DFT results

DFT-PBEsol gives tetragonal Ba2 Ni3 P8 Pd1 [P-4m2] (remark: doubtful: the cell and its end members may not have kept one structure) an excess enthalpy over a mechanical mixture of I4/mmm BaPd2P4 and I4/mmm BaNi2P4 of 5.975 meV per atom.